| formula | space group | system | theory | remark | energy of formation [eV] |
|---|---|---|---|---|---|
| ordered Ga0.5Al0.5Sb | R3m, no. 160 | V_{Al} (q = 0) defect (site 2 of 2), 32-atom supercell, elemental reference states | LDA | doubtful | 2.30 |
| Hf3ZrC2Sn2 | P3m1 | neutral Zr-on-Hf antisite (site 2 of 3), 32-atom cell, from the pure elements | MACE-MPA-0 (machine-learned potential) | - | 0.00 |
| Si7Ti10 | P-31m, no. 162 | V_{Ti} (q = 0) defect (site 2 of 3), Si-rich environment, 34 atoms per supercell | HSE06 | doubtful: it includes the strain energy of another functional's geometry | 1.91 |
| Cu3O4Sr | Cmmm, no. 65 | Sr_{Cu} (q = 0) defect (site 2 of 2), 32-atom supercell, elemental reference states | r2SCAN | doubtful | -3.48 |
| CdZn7S7Se | Pm | neutral S vacancy (site 4 of 7), 32-atom cell, from the pure elements | r²SCAN+rVV10 | - | 4.11 |
| PdAu2In | I-4m2 | neutral Au vacancy (site 2 of 2), 32-atom cell, from the pure elements | PBEsol | - | 0.49 |
| ordered Ga0.75Al0.25As | R3m, no. 160 | V_{Ga} (q = 0) defect (site 6 of 6), 48-atom supercell, elemental reference states | PET-OMAD-S (machine-learned potential) | - | 3.22 |
| C2Ti2V | C2/m, no. 12 | v_{V} (q = 0) defect, 30-atom supercell, elemental reference states | PET-OMat-S (machine-learned potential) | - | 3.62 |